Sc4FeZn3 (space group P4/mmm), (110) surface, 6.8 Å film
functional: PBEsol+DMFT
largest persistent d-electron local moment in the paramagnet: 0.754 Bohr magnetons
largest equal-time local magnetic moment of any d shell: 1.874 Bohr magnetons
ratio of the quasiparticle effective mass to the band mass: 1.210

L21 Co2FeAl, Cu_Fe, 1 in 8
functional: PBEsol+DMFT
largest persistent d-electron local moment in the paramagnet: 2.562 Bohr magnetons
largest equal-time local magnetic moment of any d shell: 2.776 Bohr magnetons

(001) Nb surface (space group Cccm), 4.8 Å film
functional: PBEsol+DMFT
largest persistent d-electron local moment in the paramagnet: 0.150 Bohr magnetons
largest equal-time local magnetic moment of any d shell: 1.758 Bohr magnetons
ratio of the quasiparticle effective mass to the band mass: 1.133

Fe1 Ge3 Mn5 (space group P6_3/mcm)
functional: PBEsol+DMFT
largest persistent d-electron local moment in the paramagnet: 3.095 Bohr magnetons
largest equal-time local magnetic moment of any d shell: 3.362 Bohr magnetons

(11-20) Br6 Cs1 Mn1 Y1 surface (space group P312), 10.5 Å film
functional: PBEsol+DMFT
largest persistent d-electron local moment in the paramagnet: 4.877 Bohr magnetons
largest equal-time local magnetic moment of any d shell: 4.889 Bohr magnetons

MnFe8Pd3 (space group Pmmm)
functional: PBEsol+DMFT
largest persistent d-electron local moment in the paramagnet: 3.586 Bohr magnetons
largest equal-time local magnetic moment of any d shell: 3.738 Bohr magnetons

Ru4Zn2SnGe (space group P4/mmm), Sb substituting for Sn, 1 in 4
functional: PBEsol+DMFT
largest persistent d-electron local moment in the paramagnet: 0.171 Bohr magnetons
largest equal-time local magnetic moment of any d shell: 1.430 Bohr magnetons

B8 Mg23 Mn1 N24 (space group I4mm)
functional: PBEsol+DMFT
largest persistent d-electron local moment in the paramagnet: 4.687 Bohr magnetons
largest equal-time local magnetic moment of any d shell: 4.722 Bohr magnetons

Cr2GaC (space group R3m), (11-20) surface, 5.6 Å film
functional: PBEsol+DMFT
largest persistent d-electron local moment in the paramagnet: 2.527 Bohr magnetons
largest equal-time local magnetic moment of any d shell: 2.990 Bohr magnetons

Sc2NiAl8 (space group P4/mmm), Ti substituting for Sc, 1 in 8
functional: PBEsol+DMFT
largest persistent d-electron local moment in the paramagnet: 0.123 Bohr magnetons
largest equal-time local magnetic moment of any d shell: 1.657 Bohr magnetons

Nb4 O5 (space group P4_2/nmc), N_O (site 1 of 2), 5% N
functional: PBEsol+DMFT
largest persistent d-electron local moment in the paramagnet: 0.129 Bohr magnetons
largest equal-time local magnetic moment of any d shell: 1.581 Bohr magnetons

Co3 Si1 (space group P6_3/mmc)
functional: PBEsol+DMFT
largest persistent d-electron local moment in the paramagnet: 0.270 Bohr magnetons
largest equal-time local magnetic moment of any d shell: 1.433 Bohr magnetons

Cu2 Ga1 Mn1 (space group Fm-3m), Co_Mn, 1 in 8
functional: PBEsol+DMFT
largest persistent d-electron local moment in the paramagnet: 3.380 Bohr magnetons
largest equal-time local magnetic moment of any d shell: 3.540 Bohr magnetons

Al2 Nb1 Ni1 (space group I-4m2)
functional: PBEsol+DMFT
largest persistent d-electron local moment in the paramagnet: 0.192 Bohr magnetons
largest equal-time local magnetic moment of any d shell: 1.759 Bohr magnetons

As2 Co1 La1 Ni1 (space group Cmme)
functional: PBEsol+DMFT
largest persistent d-electron local moment in the paramagnet: 0.145 Bohr magnetons
largest equal-time local magnetic moment of any d shell: 1.385 Bohr magnetons

NbRhCoGa (space group F-43m), (110) surface, 8.6 Å film
functional: PBEsol+DMFT
largest persistent d-electron local moment in the paramagnet: 0.531 Bohr magnetons
largest equal-time local magnetic moment of any d shell: 1.733 Bohr magnetons
ratio of the quasiparticle effective mass to the band mass: 1.438

(100) O6 Sc1 Ta1 Ti1 surface (space group P4_2nm), 7.1 Å film
functional: PBEsol+DMFT
largest persistent d-electron local moment in the paramagnet: 0.003 Bohr magnetons
largest equal-time local magnetic moment of any d shell: 1.183 Bohr magnetons

Mn1 P1 Pt5 (space group P4/mmm), neutral P_i, 28-atom cell
functional: PBEsol+DMFT
largest persistent d-electron local moment in the paramagnet: 4.063 Bohr magnetons
largest equal-time local magnetic moment of any d shell: 4.145 Bohr magnetons

Bi2 Fe4 O9 (space group Pbam), Cd_Bi, 1 in 4
functional: PBEsol+DMFT
remark: not the ground state
largest persistent d-electron local moment in the paramagnet: 4.645 Bohr magnetons
largest equal-time local magnetic moment of any d shell: 4.682 Bohr magnetons

Ca1 Fe4 O12 Sr3 (space group Amm2), neutral Va_Sr (site 1 of 3), 40-atom cell
functional: PBEsol+DMFT
largest persistent d-electron local moment in the paramagnet: 3.513 Bohr magnetons
largest equal-time local magnetic moment of any d shell: 3.707 Bohr magnetons

Co2 Mg1 P2 (space group I4/mmm)
functional: PBEsol+DMFT
largest persistent d-electron local moment in the paramagnet: 0.156 Bohr magnetons
largest equal-time local magnetic moment of any d shell: 1.338 Bohr magnetons

Y2CrMoCSi2 (space group Cm), (010) surface, 7.4 Å film
functional: PBEsol+DMFT
largest persistent d-electron local moment in the paramagnet: 1.010 Bohr magnetons
largest equal-time local magnetic moment of any d shell: 2.221 Bohr magnetons

As4 Nb5 (space group I4/m), Ta_Nb (12-fold site), 1 in 15
functional: PBEsol+DMFT
largest persistent d-electron local moment in the paramagnet: 0.091 Bohr magnetons
largest equal-time local magnetic moment of any d shell: 1.720 Bohr magnetons

triclinic CuWO4 (space group P-1), Ir substituting for Cu, 1 in 4
functional: PBEsol+DMFT
remark: not the ground state
largest persistent d-electron local moment in the paramagnet: 0.809 Bohr magnetons
largest equal-time local magnetic moment of any d shell: 0.973 Bohr magnetons

Pd2In3 (space group P-3m1), Sn substituting for Pd, 1 in 12
functional: PBEsol+DMFT
largest persistent d-electron local moment in the paramagnet: 0.022 Bohr magnetons
largest equal-time local magnetic moment of any d shell: 0.682 Bohr magnetons